Calculated properties

Q: What does DFT (r2SCAN) give for an O atom (neighbours Zn at 1.96 Å (which has 4 O), In at 2.03 Å (4 O), In at 2.07 Å (5 O)) in amorphous InGaZnO_x (In/Ga/Zn molar ratio 1/1/2) (defect-free quenched configuration #8) (remark: not checked against measurements; a learned potential made the glass)?
A: The initial-state O 1s binding energy relative to the average for oxygen in the defect-free film is -0.26 eV.

Task: estimate the DFT (r2SCAN) result for an O atom (bonded to 4 In; 3.53 Å from the defect) at interstitial H (charge +1; as a hydroxyl; nearest metals In at 2.6 Å, Ga at 2.7 Å, In at 2.7 Å, In at 3.3 Å and In at 3.4 Å) in amorphous InGaZnO_x (In/Ga/Zn molar ratio 10/1/1) (remark: not checked against measurements; a learned potential made the glass; includes a lasting rearrangement of the glass; without the cell's charged background, about 0.2 eV higher per unit of positive charge; with the core hole its sign may differ).
Answer: initial-state O 1s binding energy relative to the average for oxygen in the defect-free film -0.56 eV and change in the atom's initial-state O 1s binding energy on introducing the defect -0.01 eV

Q: What does DFT (r2SCAN) give for an O atom (bonded to 2 Ga and 1 Zn; to 1 Ga and 2 Zn without the defect; 2.78 Å from the defect) at an O vacancy with one H 2.2 Å away (charge -1; as H on metal; the missing O was bonded to 1 Ga and 2 Zn; the metals nearest to the vacant site are In at 1.6 Å, In at 1.8 Å, Ga at 2.5 Å, Zn at 2.6 Å and Zn at 3.2 Å) in amorphous InGaZnO_x (In/Ga/Zn molar ratio 2/1/3) (remark: not checked against measurements; a learned potential made the glass; the structure isn't a minimum in HSE06; metals trap two of the electrons, and in HSE06 such forms are almost never as stable as charge +1; includes a lasting rearrangement of the glass; without the cell's charged background, about 0.2 eV higher per unit of positive charge; with the core hole its sign may differ)?
A: The initial-state O 1s binding energy relative to the average for oxygen in the defect-free film is -0.33 eV and the change in the atom's initial-state O 1s binding energy on introducing the defect is 0.11 eV.

Q: What does DFT (r2SCAN) give for an O atom (bonded to 3 In and 1 Zn; 3.86 Å from the defect) at an O vacancy holding two H (charge 0; as two H on metals; the missing O was bonded to 4 In; nearest metals In at 1.7 Å, In at 2.4 Å, In at 2.4 Å, In at 2.8 Å and Zn at 3.7 Å) in a-InZnO (In:Zn = 2:1) (remark: not checked against measurements; a learned potential made the glass; includes a lasting rearrangement of the glass; with the core hole its sign may differ)?
A: The initial-state O 1s binding energy relative to the average for oxygen in the defect-free film is 0.47 eV and the change in the atom's initial-state O 1s binding energy on introducing the defect is -0.03 eV.

Q: What does DFT (r2SCAN) give for an O atom (bonded to 3 In and 1 Zn; 3.38 Å from the defect) at interstitial H (charge -1; as a hydroxyl; nearest metals In at 2.6 Å, In at 2.7 Å, In at 2.7 Å, In at 2.7 Å and In at 2.7 Å) in amorphous InGaZnO_x (In/Ga/Zn molar ratio 4/1/1) (remark: not checked against measurements; a learned potential made the glass; the structure isn't a minimum in HSE06; it may ionize in a larger cell; metals trap two of the electrons, and in HSE06 such forms are almost never as stable as charge +1; without the cell's charged background, about 0.2 eV higher per unit of positive charge; with the core hole its sign may differ)?
A: The initial-state O 1s binding energy relative to the average for oxygen in the defect-free film is 0.11 eV and the change in the atom's initial-state O 1s binding energy on introducing the defect is -0.04 eV.

Q: What does DFT (r2SCAN) give for an O atom (bonded to 1 Ga and 3 Zn; 2.87 Å from the defect) at an O vacancy holding one H (charge +1; as H on metal; the missing O was bonded to 1 Ga and 3 Zn; nearest metals Ga at 1.8 Å, Zn at 2.0 Å, Zn at 2.3 Å, Zn at 3.1 Å and Ga at 3.4 Å) in amorphous Ga-Zn oxide (Ga:Zn = 1:2) (remark: not checked against measurements; a learned potential made the glass; includes a lasting rearrangement of the glass; without the cell's charged background, about 0.2 eV higher per unit of positive charge; with the core hole its sign may differ)?
A: The initial-state O 1s binding energy relative to the average for oxygen in the defect-free film is 0.84 eV and the change in the atom's initial-state O 1s binding energy on introducing the defect is 0.10 eV.

Q: What does DFT (r2SCAN) give for an O atom (bonded to 2 In and 2 Zn; 2.67 Å from the defect) at an O vacancy with one H 2.1 Å away (charge -1; as H on metal; the missing O was bonded to 2 Ga and 1 Zn; the metals nearest to the vacant site are Ga at 1.6 Å, Zn at 1.9 Å, Ga at 1.9 Å, Ga at 2.7 Å and Zn at 3.4 Å) in amorphous InGaZnO_x (In/Ga/Zn molar ratio 2/1/1) (remark: not checked against measurements; a learned potential made the glass; it may ionize in a larger cell; metals trap two of the electrons, and in HSE06 such forms are almost never as stable as charge +1; without the cell's charged background, about 0.2 eV higher per unit of positive charge; with the core hole its sign may differ)?
A: The initial-state O 1s binding energy relative to the average for oxygen in the defect-free film is -0.10 eV and the change in the atom's initial-state O 1s binding energy on introducing the defect is 0.17 eV.

Task: estimate the DFT (r2SCAN) result for an O atom (bonded to 3 Ga; 2.60 Å from the defect) at interstitial H (charge -1; as a hydroxyl; nearest metals Ga at 2.4 Å, Ga at 2.6 Å, In at 2.7 Å, Ga at 2.9 Å and In at 2.9 Å) in amorphous In-Ga oxide (In:Ga = 1:2) (remark: not checked against measurements; a learned potential made the glass; metals trap two of the electrons, and in HSE06 such forms are almost never as stable as charge +1; includes a lasting rearrangement of the glass; without the cell's charged background, about 0.2 eV higher per unit of positive charge; with the core hole its sign may differ).
Answer: initial-state O 1s binding energy relative to the average for oxygen in the defect-free film 0.45 eV and change in the atom's initial-state O 1s binding energy on introducing the defect -0.14 eV

Q: What does DFT (r2SCAN) give for an O atom (bonded to 4 In; 3.49 Å from the defect) at interstitial H (charge -1; as H on metal; nearest metals In at 1.8 Å, In at 2.1 Å, Ga at 2.7 Å, Ga at 2.8 Å and In at 3.2 Å) in amorphous InGaZnO_x (In/Ga/Zn molar ratio 2/3/1) (remark: not checked against measurements; a learned potential made the glass; the structure isn't a minimum in HSE06; usually not the lowest form at this charge; includes a lasting rearrangement of the glass; without the cell's charged background, about 0.2 eV higher per unit of positive charge; with the core hole its sign may differ)?
A: The initial-state O 1s binding energy relative to the average for oxygen in the defect-free film is 0.16 eV and the change in the atom's initial-state O 1s binding energy on introducing the defect is 0.10 eV.

Task: estimate the DFT (r2SCAN) result for an O atom (bonded to 3 In and 1 Zn; 2.71 Å from the defect) at an O vacancy with one H 4.2 Å away (charge +1; as H on metal; the missing O was bonded to 3 In and 1 Zn; the metals nearest to the vacant site are In at 2.0 Å, In at 2.3 Å, In at 2.5 Å, Zn at 2.6 Å and Zn at 2.6 Å) in a-InZnO (In:Zn = 1:1) (remark: not checked against measurements; a learned potential made the glass; without the cell's charged background, about 0.2 eV higher per unit of positive charge; with the core hole its sign may differ).
Answer: initial-state O 1s binding energy relative to the average for oxygen in the defect-free film 0.35 eV and change in the atom's initial-state O 1s binding energy on introducing the defect -0.24 eV

Task: estimate the DFT (r2SCAN) result for an O atom (bonded to 4 Zn; 3.96 Å from the defect) at an O vacancy (charge +2; the missing O was bonded to 3 Zn; nearest metals Zn at 2.1 Å, Zn at 2.2 Å, Zn at 2.8 Å, Zn at 2.8 Å and Zn at 3.2 Å) in a-InZnO (In:Zn = 1:2) (remark: not checked against measurements; a learned potential made the glass; without the cell's charged background, about 0.2 eV higher per unit of positive charge; with the core hole its sign may differ).
Answer: initial-state O 1s binding energy relative to the average for oxygen in the defect-free film -0.14 eV and change in the atom's initial-state O 1s binding energy on introducing the defect -0.19 eV

Q: What does DFT (r2SCAN) give for an O atom (bonded to 3 In; 3.34 Å from the defect) at interstitial H (charge -1; as a hydroxyl; nearest metals In at 2.4 Å, In at 2.6 Å, In at 2.6 Å, In at 2.9 Å and In at 2.9 Å) in amorphous In2O3 (remark: not checked against measurements; a learned potential made the glass; it may ionize in a larger cell; metals trap two of the electrons, and in HSE06 such forms are almost never as stable as charge +1; includes a lasting rearrangement of the glass; without the cell's charged background, about 0.2 eV higher per unit of positive charge; with the core hole its sign may differ)?
A: The initial-state O 1s binding energy relative to the average for oxygen in the defect-free film is -0.21 eV and the change in the atom's initial-state O 1s binding energy on introducing the defect is -0.15 eV.